Simulation summary

a-Al2O3, one Ne atom / rev-vdW-DF2 on r2SCAN+rVV10 geometries (remark: not checked against measurements; a learned potential made the glass) / ΔE_sol (free gas → lowest-energy site, negative if exothermic, median over 5 cells): 0.33 eV
organosilicate glass (SiCOH) with one methyl group to each Si (modelled as Si22C22O33H66), one H2 molecule / rev-vdW-DF2 on r2SCAN+rVV10 geometries (remark: not checked against measurements; the glass is a bond-switching model) / ΔE_sol (free gas → lowest-energy site, negative if exothermic, median over 5 cells): -0.12 eV
a-Al2SiO5, one H2 molecule / PBE0-D3(BJ) on r2SCAN+rVV10 geometries (remark: not checked against measurements; a learned potential made the glass; in some cells counted from a lower form of the glass) / ΔE_sol (free gas → lowest-energy site, negative if exothermic, median over 5 cells): -0.09 eV
amorphous SiO2 of ordinary density, built by bond switching, one CH4 molecule / r2SCAN+rVV10 (remark: not checked against measurements; the glass is a bond-switching model) / ΔE_sol (free gas → lowest-energy site, negative if exothermic, median over 5 cells): -0.31 eV / median of the minimum-energy-site solution energies of 5 cells (ZPVE included, free gas as reference, negative means bound): -0.26 eV
fluorosilicate glass (SiOF) with 7% F (modelled as Si36F8O68), one Ar atom / rev-vdW-DF2 on r2SCAN+rVV10 geometries (remark: not checked against measurements; the glass is a bond-switching model) / ΔE_sol (free gas → lowest-energy site, negative if exothermic, median over 5 cells): -0.23 eV
carbon-bridged OSG (SiCOH) with bridging CH2:O = 1:3 (model Si32C16O48H32), one HCl molecule / rev-vdW-DF2 on r2SCAN+rVV10 geometries (remark: not checked against measurements; the glass is a bond-switching model) / ΔE_sol (free gas → lowest-energy site, negative if exothermic, median over 5 cells): -0.50 eV
Si28B24N54C8H10 model of amorphous SiBCN with 8 at.% hydrogen, one He atom / rev-vdW-DF2 on r2SCAN+rVV10 geometries (remark: not checked against measurements; the glass is a bond-switching model) / ΔE_sol (free gas → lowest-energy site, negative if exothermic, median over 5 cells): -0.06 eV
Si40O40N18C10H14 model of amorphous SiOCN with 11 at.% hydrogen, one CO2 molecule / rev-vdW-DF2 on r2SCAN+rVV10 geometries (remark: not checked against measurements; the glass is a bond-switching model; for the intact gas, which may also react with the glass) / ΔE_sol (free gas → lowest-energy site, negative if exothermic, median over 5 cells): -0.46 eV
a-AlN, one He atom / r2SCAN+rVV10 (remark: not checked against measurements; a learned potential made the glass) / ΔE_sol (free gas → lowest-energy site, negative if exothermic, median over 5 cells): 0.55 eV / median of the minimum-energy-site solution energies of 5 cells (ZPVE included, free gas as reference, negative means bound): 0.62 eV
a-HfSiO4, one H2O molecule / r2SCAN on r2SCAN+rVV10 geometries (remark: not checked against measurements; a learned potential made the glass; for the intact gas, which may also react with the glass) / ΔE_sol (free gas → lowest-energy site, negative if exothermic, median over 5 cells): -1.15 eV
amorphous SiN:H containing 20 at.% hydrogen (modeled as Si44N62H26), one H2O molecule / r2SCAN on r2SCAN+rVV10 geometries (remark: not checked against measurements; the glass is a bond-switching model; for the intact gas, which may also react with the glass) / ΔE_sol (free gas → lowest-energy site, negative if exothermic, median over 5 cells): -0.50 eV
OSG (SiCOH) with one methyl group per three Si atoms (modeled as Si30C10O55H30), one Ne atom / r2SCAN on r2SCAN+rVV10 geometries (remark: not checked against measurements; the glass is a bond-switching model) / ΔE_sol (free gas → lowest-energy site, negative if exothermic, median over 5 cells): -0.06 eV
SiO2 (amorphous, Si:OH = 6:1, model formula Si36O75H6), one NH3 molecule / rev-vdW-DF2 on r2SCAN+rVV10 geometries (remark: not checked against measurements; the glass is a bond-switching model) / ΔE_sol (free gas → lowest-energy site, negative if exothermic, median over 5 cells): -0.80 eV
borophosphosilicate glass with three B and two P to 14 Si (modelled as Si28B6P4O75), one CO molecule / rev-vdW-DF2 on r2SCAN+rVV10 geometries (remark: not checked against measurements; the glass is a bond-switching model) / ΔE_sol (free gas → lowest-energy site, negative if exothermic, median over 5 cells): -0.23 eV
porous OSG (SiCOH) with CH3/Si = 2/3 (Si27C18O45H54 cell), one Xe atom / PBE0-D3(BJ) on r2SCAN+rVV10 geometries (remark: not checked against measurements; the glass is a bond-switching model) / ΔE_sol (free gas → lowest-energy site, negative if exothermic, median over 5 cells): -0.31 eV
amorphous hydrogenated silicon with 10 at.% hydrogen content (simulated as H12Si108), one NO molecule / r2SCAN+rVV10 (remark: not checked against measurements; a learned potential made the glass; the search can miss sites where the gas takes an electron or reacts; for the intact gas, which may also react with the glass; in some cells the gas is partly an ion, which semilocal DFT favours) / ΔE_sol (free gas → lowest-energy site, negative if exothermic, median over 5 cells): -0.24 eV / median of the minimum-energy-site solution energies of 5 cells (ZPVE included, free gas as reference, negative means bound): -0.21 eV